{"formula": "In2CS(11-20) surface", "sg": "P3m1", "case": "3.8 Å thick film", "xc": "DFT (PBEsol)", "ionization energy [eV]": 5.2}
{"formula": "Bi2Mg2Ca(0001) surface", "sg": "P-3m1", "case": "15.2 Å thick film", "xc": "PBEsol+D3(BJ)", "ionization energy [eV]": 3.8}
{"formula": "Au2O3", "sg": "Fdd2", "case": "(010) surface, 9.6 Å film", "xc": "DFT (PBEsol)", "ionization energy [eV]": 6.6}
{"formula": "ottemannite Sn2S3", "sg": "Pnma", "case": "(010) surface, 3.8 Å film", "xc": "DFT (PBE)", "ionization energy [eV]": 5.7, "expt.": "Sn2S3 (Pnma): ionisation energy = 4.66 eV (single crystal, 300 K, XPS)"}
{"formula": "In2SbBi", "case": "(11-20) film, about 7 Å thick ({110} on the underlying cubic axes)", "xc": "rSCAN", "ionization energy [eV]": 4.6}
{"formula": "InScYN3(010) surface", "sg": "Imm2", "case": "4.7 Å thick film", "xc": "HSE06 hybrid DFT", "ionization energy [eV]": 4.3}
{"formula": "tetragonal BiOI", "sg": "P4/nmm", "case": "freestanding sheet, 3 ML", "xc": "PBE+D3", "ionization energy [eV]": 6.3}
{"formula": "4H-Ge(0001) surface", "case": "19.7 Å layer with hydrogen surface passivation", "xc": "DFT (PBE)", "ionization energy [eV]": 4.2}